ordered Ga0.75Al0.125In0.125P (space group Pm) (+0.8% uniaxial strain along [010]) was studied in PBE, where its d_max from In to its first coordination shell equals 2.542 Å and its average strain perpendicular to the loading direction equals -0.180 %.

InGa3Al2N6 (space group Cm) (-2% uniaxial strain along [100]) was studied in PBEsol, where its d_max from In to its first coordination shell equals 2.121 Å and its average strain perpendicular to the loading direction equals 0.547 %.

Within PBE, As2In4NP (space group Pm) (+1.2% uniaxial strain along [010]) is found to have a d_max from In to its first coordination shell of 2.649 Å and an average strain perpendicular to the loading direction of -0.314 %.

ordered In0.75Al0.25Sb (space group Pmm2) was studied in PBEsol, where its d_max from In to its first coordination shell equals 2.819 Å.

Within PBEsol, ordered In0.5Ga1.5O3 (space group Cm) (-1% biaxial strain in the (010) plane) is found to have a d_max from In to its first coordination shell of 2.189 Å and an ε⊥ (normal to the (010) plane) of 0.661 %.

Within r2SCAN, AlAs6In5 (space group Cm) (-3% uniaxial strain along [100]) is found to have a d_max from In to its first coordination shell of 2.673 Å and an average strain perpendicular to the loading direction of 0.775 %.

Ag5CuIn2 (space group Pmm2) was studied in PBE, where its d_max from In to its first coordination shell equals 3.030 Å.

Within rev-vdW-DF2, indium(I) bromide (InBr) (space group Cmcm) (+1% uniaxial strain along [100]) is found to have a d_max from In to its first coordination shell of 3.874 Å and an average strain perpendicular to the loading direction of -0.392 %.

In3As2Sb (space group P1) was studied in r2SCAN, where its d_max from In to its first coordination shell equals 2.823 Å.

Within PBE, orthorhombic perovskite lanthanum indate is found to have a d_max from In to its first coordination shell of 2.219 Å.

PdAu2In3 (space group Cmmm) (-2% biaxial strain in the (100) plane) was studied in r2SCAN, where its d_max from In to its first coordination shell equals 3.285 Å and its ε⊥ (normal to the (100) plane) equals 1.976 %.

In2GaAsSb2 (space group Imm2) was studied in r2SCAN, where its d_max from In to its first coordination shell equals 2.836 Å.

ordered InP0.875As0.125 (space group Fmm2) was studied in PBEsol, where its d_max from In to its first coordination shell equals 2.620 Å.

Within PBE, In6Se7 (space group P21/m) (+2% uniaxial strain along [100]) is found to have a d_max from In to its first coordination shell of 3.471 Å and an average strain perpendicular to the loading direction of -0.632 %.

In4PAsSb2 (space group Cm) (+3% biaxial strain in the (001) plane) was studied in PBEsol, where its d_max from In to its first coordination shell equals 2.877 Å and its ε⊥ (normal to the (001) plane) equals -2.839 %.

Within PBE, ScCu2InO4 (space group P2/m) (-1% biaxial strain in the (001) plane) is found to have a d_max from In to its first coordination shell of 2.222 Å and an ε⊥ (normal to the (001) plane) of 0.609 %.

copper indium telluride (CuInTe2) (space group C2/m) (+1% biaxial strain in the (100) plane) was studied in PBE, where its d_max from In to its first coordination shell equals 3.112 Å and its ε⊥ (normal to the (100) plane) equals -1.007 %.

Within PBE, ordered In0.75Ga0.25As (space group Amm2) (at 8 GPa) is found to have a d_max from In to its first coordination shell of 2.589 Å and a ΔV/V0 of -11.30 %.

In4BP5 (space group Cm) (+2% biaxial strain in the (001) plane) was studied in r2SCAN, where its d_max from In to its first coordination shell equals 2.625 Å and its ε⊥ (normal to the (001) plane) equals -1.505 %.

Within PBE, ordered Sc0.5In0.25Al0.25N (space group Cmmm) (-1% uniaxial strain along [100]) is found to have a d_max from In to its first coordination shell of 2.341 Å and an average strain perpendicular to the loading direction of 0.221 %.

Within PBE, NiAl2In (space group P2/m) (+2.4% biaxial strain in the (001) plane) is found to have a d_max from In to its first coordination shell of 3.127 Å and an ε⊥ (normal to the (001) plane) of -1.333 %.

Ag2In2Sn (space group Cm) (-1% biaxial strain in the (100) plane) was studied in PBEsol, where its d_max from In to its first coordination shell equals 3.595 Å and its ε⊥ (normal to the (100) plane) equals 2.026 %.

Within r2SCAN, ordered In0.2Al0.8P0.5Sb0.5 (space group Cm) (+3% uniaxial strain along [010]) is found to have a d_max from In to its first coordination shell of 2.799 Å and an average strain perpendicular to the loading direction of -0.766 %.

Within PBEsol, InN3Sc2 (space group Immm) is found to have a d_max from In to its first coordination shell of 2.330 Å.

InN6Sc5 (space group Cmmm) (-1% biaxial strain in the (100) plane) was studied in r2SCAN, where its d_max from In to its first coordination shell equals 2.315 Å and its ε⊥ (normal to the (100) plane) equals 0.642 %.

Within r2SCAN, Ag3CuIn8 (space group C222) (-3% biaxial strain in the (001) plane) is found to have a d_max from In to its first coordination shell of 3.858 Å and an ε⊥ (normal to the (001) plane) of 1.904 %.

ordered In0.25Ga0.75As0.5Sb0.5 (space group Cmm2) was studied in PBE, where its d_max from In to its first coordination shell equals 2.792 Å.

ordered YSc0.5In0.5N2 (space group Cm) (+2% biaxial strain in the (001) plane) was studied in PBEsol, where its d_max from In to its first coordination shell equals 2.559 Å and its ε⊥ (normal to the (001) plane) equals -1.598 %.

AuInNiZr2 (space group Cmmm) was studied in PBEsol, where its d_max from In to its first coordination shell equals 3.375 Å.

In5GaSb6 (space group Pm) (-1.2% uniaxial strain along [010]) was studied in PBEsol, where its d_max from In to its first coordination shell equals 2.850 Å and its average strain perpendicular to the loading direction equals 0.420 %.

monoclinic indium germanate (+1.2% uniaxial strain along [001]) was studied in PBEsol, where its d_max from In to its first coordination shell equals 2.216 Å and its average strain perpendicular to the loading direction equals -0.407 %.

In2Ga2As3Sb (space group Pm) (+1% biaxial strain in the (001) plane) was studied in PBEsol, where its d_max from In to its first coordination shell equals 2.792 Å and its ε⊥ (normal to the (001) plane) equals -0.597 %.